Calculated properties

- tetragonal Ir2KSb2 in I4/mmm, (0 0 1) surface plane: r2SCAN+rVV10 WF 1.41 eV
- orthorhombic GaIn2Na in Pnma, (1 0 2) surface plane: r2SCAN+rVV10 WF 3.47 eV